DFT results

clean InAs (110) facet, reaction GaCH3(g) → GaCH3* (adsorption of a growth species), 1.57 nm² surface cell; RPBE//r²SCAN+rVV10 (remark: not checked against measurements); adsorption energy E_ad (more negative means stronger binding) -1.01 eV